Calculated properties

With r2SCAN, we obtain for a (10-11)-oriented surface of ScInO (scandium indium oxide) [#166] (11.8-Å-thick slab) (remark: doubtful) a density of states within about 0.2 eV of the Fermi level of 0.246 states/eV per atom.
Calculations on CaAlSiN3(100) surface [#4] (14.7-Å-thick slab) with HSE06 yield an electron affinity of 1.0 eV.